Simulation summary

Crystal & Symmetry & Method & Lightness in the CIE L*a*b* color space & CIELAB a* & b* & CIE 1976 a,b chroma \\
\hline
IrPd3B2 & Pm & r²SCAN & 75 & 0.00 & 5 & 5 \\
Sr2Pt4In3Bi & P-4m2, no. 115 & r²SCAN & 83 & 3 & 12 & 12 \\
SrPd2Zn5 & Immm & r²SCAN & 92 & -2 & 8 & 8 \\
K3Pb2CeSe6 & C2/m, no. 12 & r2SCAN+rVV10 & 49 & 9 & -9 & 12 \\
Bi2Fe2O7 & Fd-3m, no. 227 & r2SCAN+U & 62 & 0.00 & -2 & 2 \\
NiCuIn3 & Imma, no. 74 & r²SCAN & 81 & 2 & 0.00 & 3 \\
MgNiAl3 & P21/m, no. 11 & r²SCAN & 84 & 1 & -1 & 2 \\
NbMo4 & C2/m, no. 12 & r²SCAN & 82 & -1 & 0.00 & 1 \\